Computed values

Q: What does r²SCAN+rVV10 give for monoclinic Y2ZrGeTe6 in C2/m?
A: The crystal density is 5.63 g/cm3, the E_compound − E_competing phases is 74 meV per atom and the cohesive energy (E_coh) is 4.48 eV atom⁻¹.

Q: What does rev-vdW-DF2 give for alpha-diarsenic tritelluride in C2/m?
A: The crystal density is 6.13 g/cm3 and the E_compound − E_competing phases is -10 meV per atom.
Measurements on As2Te3 (C2/m) find a density of 6.25 g/cm³ (monoclinic).